DFT results

We ran r²SCAN+rVV10 on monoclinic (P21/c) Hf0.5Zr0.5O2 (clamped to the polar phase's (011) plane at 0% biaxial strain, in its own lowest orientation, one quasi-random Hf16Zr16O64 cell) and found that its average QTAIM atomic charge of Hf is 2.73 e, its average QTAIM atomic charge of Zr is 2.69 e and its average QTAIM atomic charge of O is -1.36 e.

We ran r²SCAN+rVV10 on polar orthorhombic (Pca21) Hf0.5Zr0.5O2 with N on 3.12% of the anion sites and compensating vacancies on 1.56% of the O sites (stress-free, one quasi-random Hf16Zr16O61N2 cell) and found that its average QTAIM atomic charge of Hf is 2.72 e, its average QTAIM atomic charge of Zr is 2.67 e, its average QTAIM atomic charge of O is -1.36 e and its average QTAIM atomic charge of N is -1.71 e.

We ran r²SCAN+rVV10 on tetragonal (P42/nmc) HfO2 (clamped to the polar phase's (011) plane at -1% biaxial strain, in its own lowest orientation) (remark: the tetragonal cell is distorted, and is tetragonal only on average) and found that its average QTAIM atomic charge of Hf is 2.74 e and its average QTAIM atomic charge of O is -1.37 e.

When polar orthorhombic HfO2 (Pca2₁) with N on 3.12% of anion sites, charge-compensated by vacancies on 1.56% of O sites (fully relaxed Hf32O61N2 supercell) is calculated with r²SCAN+rVV10, the average QTAIM atomic charge of Hf is 2.72 e, the average QTAIM atomic charge of O is -1.37 e and the average QTAIM atomic charge of N is -1.73 e.

We ran r²SCAN+rVV10 on baddeleyite-type (P21/c) Hf0.5Zr0.5O2 with 6.25% of O sites left empty and no charge compensation of the vacancies (fully relaxed Hf16Zr16O60 supercell, one special quasi-random structure) and found that its average QTAIM atomic charge of Hf is 2.69 e, its average QTAIM atomic charge of Zr is 2.40 e and its average QTAIM atomic charge of O is -1.36 e.

We ran r²SCAN+rVV10 on monoclinic (P21/c) HfO2 with uncompensated vacancies on 3.12% of the O sites (clamped to the polar phase's (111) plane at +2% biaxial strain, in its own lowest orientation, Hf32O62 cell) and found that its average QTAIM atomic charge of Hf is 2.64 e and its average QTAIM atomic charge of O is -1.36 e.

When ferroelectric Pca21-phase Hf0.5Zr0.5O2 with uncompensated V_O (3.12% of O sites) (film orientation (111), +2% biaxial strain, Hf16Zr16O62 simulation cell, one quasi-random structure) is calculated with r²SCAN+rVV10, the average QTAIM atomic charge of Hf is 2.72 e, the average QTAIM atomic charge of Zr is 2.55 e and the average QTAIM atomic charge of O is -1.36 e.

When antipolar o-Hf0.5Zr0.5O2 (Pbca) with 6.25% anion-site N doping compensated by V_O on 3.12% of O sites (fully relaxed Hf16Zr16O58N4 supercell, one special quasi-random structure) is calculated with r²SCAN+rVV10, the average QTAIM atomic charge of Hf is 2.69 e, the average QTAIM atomic charge of Zr is 2.67 e, the average QTAIM atomic charge of O is -1.36 e and the average QTAIM atomic charge of N is -1.76 e.